Computed values

| Compound | Space group | Theory | Electron effective mass [electron masses] |
|---|---|---|---|
| C13H10ClNO | P-1 | r²SCAN+rVV10 | 6.00 |
| sodium lead uranium sulfide (Na3Pb2US6) | C2/m | r²SCAN | 26.00 |
| C13H13NO2S | P-1 | r²SCAN+rVV10 | 4.60 |
| cesium holmium yttrium sulfide (Cs3Ho2YS6) | C2/m | r²SCAN+rVV10 | 0.47 |
| nickel manganese vanadium oxide (NiMnV4O12) | C2 | r²SCAN+U | 5.90 |
| In2CrSbO8 | Cmmm | r²SCAN+U | 2.90 |
| hilgardite-3A (Ca2B5O9Cl·H2O) | P1 | r²SCAN | 0.61 |
| C7H6ClN5Zn | Cc | r²SCAN+rVV10 | 4.00 |
| Cs4AsBr | C2/c | r²SCAN+rVV10 | 0.27 |
| Na4NiSeO6 | C2 | r²SCAN+U | 0.53 |
| beta-antimony(III,V) oxide | - | r²SCAN | 0.82 |
| Sr6Te3Se2S | C2/m | r²SCAN+rVV10 | 0.38 |
| thallium lanthanum copper fluoride (TlLaCu2F8) | I422 | r²SCAN | 9.40 |
| cesium barium bromide (Cs6BaBr8) | R-3 | r²SCAN+rVV10 | 0.41 |
| Rb2Nb(IO3)6 | R-3 | r²SCAN | 2.70 |
| C16H11BrO2 | P-1 | r²SCAN+rVV10 | 3.50 |
| lead europium iodide (Pb2EuI6) | R-3m | r²SCAN+rVV10 | 0.42 |
| TbMoO4Cl | C2/m | r²SCAN | 1.50 |
| Fe2CrO4 (chromium ferrite) | P41 | r²SCAN+U | 17.00 |
| Ba2GdSbO6 | R-3 | r²SCAN | 0.40 |
| Mg2NCl | R-3m | r²SCAN | 0.27 |
| thallium cerium sulfide (Tl4CeS4) | C2/m | r²SCAN+rVV10 | 40.00 |
| rubidium plutonium sulfide (Rb2PuS3) | C2/m | r²SCAN+rVV10 | 12.00 |
| silver zinc fluoride (AgZnF5) | P-1 | r²SCAN | 2.00 |
| Ba2Pa(SH)S4 | Cmc21 | r²SCAN+rVV10 | 10.00 |
| C44H26 | P-1 | r²SCAN+rVV10 | 1.20 |
| LiNbFeSi | F-43m | r²SCAN | 0.36 |
| silver gold oxide (AgAuO2) | Pmna | r²SCAN | 0.65 |
| strontium calcium tin sulfide (Sr3Ca3SnS8) | R-3m | r²SCAN+rVV10 | 0.39 |
| sodium indium bromide (NaInBr4) | P212121 | r²SCAN+rVV10 | 0.47 |
| CaZnGe2N4 | I-4 | r²SCAN | 0.22 |
| Mn5Si3O12 | I41/a | r²SCAN+U | 12.00 |